First-principles data

Q: What does r2SCAN+D3(BJ) give for gallium-site germanium (site 2 of 8) in Ga8P5As3 (P3m1) (1 in 24) (remark: doubtful)?
A: The total magnetic moment per cell is 0.250 μ_B and the largest atomic spin magnetic moment is 0.039 μ_B.

Q: What does HSE06 hybrid DFT give for the (100) surface of barium nickel tin germanide (BaNiSnGe2) (I4mm) (9.1 Å film) (remark: doubtful)?
A: The N(E) within ~0.2 eV of E_F is 0.316 states/eV per atom.

Q: What does HSE06 hybrid DFT give for the (100) CaPd2SiP surface (I4mm) (8.2 Å film) (remark: doubtful: it includes the strain energy of another functional's geometry)?
A: The γ_surf is 1.1 J m-2.

Q: What does HSE06 hybrid DFT give for the (100) Cs2N3Br surface (P4/mbm) (9.4 Å film)?
A: The calculated band gap is 4.8 eV.

Task: estimate the r2SCAN meta-GGA result for nitrogen-site silicon (site 1 of 3) in Ga3AlN3P (Pm) (1 in 12).
Answer: substitution energy E_sub 4.1 eV

Task: estimate the DFT-LDA result for the Cu-Ni-Al-Ru compound CuNiAl4Ru4 (P4/m).
Answer: N(E) within ~0.4 eV of E_F 0.739 states/eV per atom

Task: estimate the r2SCAN+SOC result for the (100) surface of Sr-Au-Al compound SrAu2Al2 (I4/mmm) (6.5 Å film).
Answer: WF 3.6 eV

Q: What does HISS give for cesium nickel chloride (Cs2NiCl5) (I4mm)?
A: The net magnetic moment μ is 0.1 Bohr magnetons per atom.

Q: What does N12-SX give for S substituting for Se (6-fold site) in a sheet of Bi2Se2Te (1 in 14) (remark: doubtful)?
A: The electron affinity is 4.1 eV.

Task: estimate the DFT-LDA result for 1T-TiSe2 (P-3m1).
Answer: N(E) within ~0.4 eV of E_F 0.371 states/eV per atom

Task: estimate the BLYP result for neutral antisite lanthanum on the ruthenium sublattice in lithium lanthanum ruthenium oxide (LiLa2RuO6) (P2_1/c) (40-atom cell) (remark: not the ground state).
Answer: total magnetic moment per cell 7 μ_B and largest atomic spin magnetic moment 1.504 μ_B

Q: What does SG4 give for a neutral Zn vacancy in Zn3Ga5 (R-3m) (32-atom cell) (remark: doubtful)?
A: The N(E) within ~0.4 eV of E_F is 0.377 states/eV per atom.

Q: What does r2SCAN+SOC give for the (101) surface of La3Ag2Zn (P4/mmm) (10.6 Å film) (remark: doubtful)?
A: The N(E) within ~0.2 eV of E_F is 1.041 states/eV per atom.

Task: estimate the r2SCAN meta-GGA result for a neutral vacant gallium site (site 2 of 6) in Ga6PSb5 (Pm) (24-atom cell).
Answer: average outward movement of the atoms coordinating the defect site -0.110 angstrom and maximum host-atom displacement Δr_max 0.354 angstrom

Task: estimate the DFT (PBEsol) result for Cu2B2S2TeSe (C2).
Answer: bulk elastic modulus 103 GPa

Q: What does WC give for titanium tantalum nitride (Ti3TaN) (Pm-3m)?
A: The N(E) within ~0.4 eV of E_F is 0.673 states/eV per atom.